{"compound": "Sn₂ZrSe₄Te₂", "space_group": "P3m1", "system": "-0.75% equibiaxial strain in (0001)", "method": "r2SCAN+D3(BJ)", "strain normal to the (0001) plane [%]": 0.617}
{"compound": "AlScN₂", "space_group": "P3m1", "system": "-2.4% equibiaxial strain in (0001)", "method": "r2SCAN", "strain normal to the (0001) plane [%]": 2.314}
{"compound": "HfSSe", "space_group": "P3m1", "system": "+1% equibiaxial strain in (0001)", "method": "r2SCAN+D3(BJ)", "strain normal to the (0001) plane [%]": -0.450}
{"compound": "Ga₂B₄As₃Sb₃", "space_group": "P3m1", "system": "-1% equibiaxial strain in (0001)", "method": "r2SCAN", "strain normal to the (0001) plane [%]": 0.314}
{"compound": "Zn₃CdMgS₅", "space_group": "R3m", "system": "+1% equibiaxial strain in (0001)", "method": "r2SCAN", "strain normal to the (0001) plane [%]": -0.674}
{"compound": "Ga₃P₂As", "space_group": "P3m1", "system": "+3% equibiaxial strain in (0001)", "method": "r2SCAN", "strain normal to the (0001) plane [%]": -1.167}
{"compound": "LiIO3", "space_group": "P63", "system": "+0.8% biaxial strain in the (0001) plane", "method": "r2SCAN", "strain normal to the (0001) plane [%]": -0.238}
{"compound": "TiAs", "space_group": "P6̄m2", "system": "-3% equibiaxial strain in (0001)", "method": "r2SCAN", "strain normal to the (0001) plane [%]": 1.890}